Calculated properties

compound & space group & case & functional & remark & principal ⁸⁹Y hyperfine value (smallest in size) [MHz] & principal ⁸⁹Y hyperfine value (middle in size) [MHz] & principal ⁸⁹Y hyperfine value (largest in size) [MHz] \\
\hline
cubic Y$_2$O$_3$ & No. 206 & N replacing O (NO), charge 0, spin 1/2, about C1 symmetry, nucleus: Y with 5 O at 2.22 to 2.33 Å and 1 N at 2.42 Å, 2.42 Å from the atom with the most spin & HSE06 & the isotropic part lacks core polarization & -20.2 & -20.3 & -43.2 \\